DFT results

TaFe2Rh (space group P4/mmm, #123)
functional: r²SCAN
remark: the magnetic order is undecided
largest atomic moment: 2.98 μB
magnetisation: 1.11 T
size of the spin polarisation at Fermi level: 28 %
lead of parallel spins over the best other order: 0.0 meV per magnetic atom

Cs3Fe3Ru4O16 (space group P-43m)
functional: r2SCAN+U
gain of the lowest order found, collinear or not, over the try's own: 0.0 meV per magnetic atom
gain of a non-collinear order with the crystal held: 0.0 meV per magnetic atom
gain of a non-collinear order over the lowest collinear one: 0.0 meV per magnetic atom
gain of a non-coplanar order over the lowest flat or collinear one: 0.0 meV per magnetic atom
lead of the lowest order, collinear or not, over parallel spins: 294 meV per magnetic atom
magnetisation with spins free to turn: 0.07 T

K2Ba3Nb2Re2O13 (space group C2/m, #12)
functional: HSE06
calculated least direct gap: 1.77 eV

CsTiO2 (space group I-42d)
functional: r2SCAN+U
density: 4.62 g/cm³
energy above competing phases: 99 meV/atom